First-principles data

compound  symmetry  system  measured  method  result
TiSiC2  R3m  -  -  r2SCAN  elastic stiffness c13 99.05 GPa; elastic stiffness c33 386.6 GPa; elastic stiffness c44 35.54 GPa; Poisson's ratio νH in the Hill approximation 0.322
Al2PAs  R3m  -  -  PBE  elastic stiffness c13 37.35 GPa; elastic stiffness c33 149.3 GPa; elastic stiffness c44 38.26 GPa
MgB2  P6/mmm  on the lattice of HoB2  -  PBE  elastic stiffness c13 -21.79 GPa; elastic stiffness c33 151.9 GPa; elastic stiffness c44 27.38 GPa; Poisson's ratio νH in the Hill approximation 0.114; longitudinal sound speed in the polycrystalline material 8.349 km/s; transverse acoustic velocity vT in polycrystalline form 5.511 km/s
Li4PbSe2I2  P4/mmm  -  -  PBE+D3  elastic stiffness c13 17.19 GPa; elastic stiffness c33 35.92 GPa; elastic stiffness c44 8.62 GPa; Poisson's ratio νH in the Hill approximation 0.307; longitudinal sound speed in the polycrystalline material 3.054 km/s; transverse acoustic velocity vT in polycrystalline form 1.611 km/s
YGaN2  R-3m  -  -  PBEsol  elastic stiffness c13 99.99 GPa; elastic stiffness c33 344.6 GPa; elastic stiffness c44 61.60 GPa; Poisson's ratio νH in the Hill approximation 0.388; longitudinal sound speed in the polycrystalline material 6.124 km/s; transverse acoustic velocity vT in polycrystalline form 2.621 km/s
CsKBr2  P-3m1  -  -  PBEsol  elastic stiffness c13 9.48 GPa; elastic stiffness c33 26.96 GPa; elastic stiffness c44 9.21 GPa
BaLi2Se2  I4/mmm  -  -  WC  elastic stiffness c13 24.52 GPa; elastic stiffness c33 74.46 GPa; elastic stiffness c44 22.04 GPa; Poisson's ratio νH in the Hill approximation 0.247; longitudinal sound speed in the polycrystalline material 4.108 km/s; transverse acoustic velocity vT in polycrystalline form 2.380 km/s
Pb2GeSn  P-4m2  -  -  vdW-DF-cx  elastic stiffness c13 30.87 GPa; elastic stiffness c33 49.61 GPa; elastic stiffness c44 19.63 GPa; Poisson's ratio νH in the Hill approximation 0.325; longitudinal sound speed in the polycrystalline material 2.843 km/s; transverse acoustic velocity vT in polycrystalline form 1.448 km/s
WZ InP  -  -  InP (F-43m): Poisson's ratio = 0.36, microindentation hardness = 5.3 GPa, longitudinal speed of sound = 5.16 km/s  LDA  elastic stiffness c13 39.67 GPa; elastic stiffness c33 140.5 GPa; elastic stiffness c44 27.98 GPa; Poisson's ratio νH in the Hill approximation 0.296; HV (empirical estimate) 5.126 GPa; longitudinal sound speed in the polycrystalline material 4.879 km/s
GaBP2  R3m  -  -  PBEsol  elastic stiffness c13 49.83 GPa; elastic stiffness c33 281.9 GPa; elastic stiffness c44 73.43 GPa; Poisson's ratio νH in the Hill approximation 0.208; HV (empirical estimate) 12.20 GPa; longitudinal sound speed in the polycrystalline material 7.608 km/s
Sc3GaAlN5  R3m  -  -  PBE  elastic stiffness c13 88.32 GPa; elastic stiffness c33 440.3 GPa; elastic stiffness c44 101.9 GPa; Poisson's ratio νH in the Hill approximation 0.258; longitudinal sound speed in the polycrystalline material 8.792 km/s; transverse acoustic velocity vT in polycrystalline form 5.023 km/s
AlB2-type VB2  -  -  -  PBEsol  elastic stiffness c13 132.9 GPa; elastic stiffness c33 513.6 GPa; elastic stiffness c44 242.8 GPa; Poisson's ratio νH in the Hill approximation 0.166; longitudinal sound speed in the polycrystalline material 11.08 km/s; transverse acoustic velocity vT in polycrystalline form 7.008 km/s